DFT results

amorphous form of InGaZnO4, O atom (neighbours Ga at 1.85 Å (which has 4 O), Zn at 1.91 Å (4 O), In at 2.16 Å (5 O); 1.68 Å from the defect) at an O vacancy (charge +2; the missing O was bonded to 1 In, 1 Ga and 2 Zn; nearest metals Zn at 1.9 Å, Ga at 2.0 Å, Zn at 2.4 Å, In at 2.5 Å and Ga at 3.2 Å), 1 eV broadening, energy scale calibrated to ZnO's measured peak by r2SCAN with half a core hole (remark: such values missed their lab check; a learned potential made the glass) -> onset of the O K-edge absorption (where the cross-section reaches 0.25 Mb) 531.84 eV, centroid of the O K-edge absorption (over 528 to 548 eV) 538.86 eV, peak energy of the O K-edge absorption (1st of 4 peaks) 534.1 eV, peak energy of the O K-edge absorption (2nd of 4 peaks) 536.8 eV, peak energy of the O K-edge absorption (3rd of 4 peaks) 539.5 eV, peak energy of the O K-edge absorption (4th of 4 peaks) 546.8 eV